DFT results

Task: estimate the HSE06 result for the V<sub>Al</sub>-Ge<sub>Al</sub> complex in alpha-Al<sub>2</sub>O<sub>3</sub> (space group R-3c, rhombohedral) (charge 0, spin 1, about C1 symmetry, nucleus: Al with 6 O at 1.82 to 2.00 Å, 1.93 Å from the atom with the most spin) (remark: the ground state is unsure; the isotropic part lacks core polarization).
Answer: isotropic ²⁷Al hyperfine coupling a -11.9 MHz and axial ²⁷Al hyperfine coupling b (A∥ = a + 2b) 0.64 MHz

Task: estimate the DD-PBE0 on HSE06 geometries result for C on Al's site in wurtzite AlN (space group P63mc) (charge +2, spin 1/2, about Cs symmetry, nucleus: Al with 4 N at 1.88 to 1.90 Å, 3.37 Å from the atom with the most spin) (remark: the isotropic part lacks core polarization).
Answer: isotropic ²⁷Al hyperfine coupling a 0.87 MHz and axial ²⁷Al hyperfine coupling b (A∥ = a + 2b) 0.59 MHz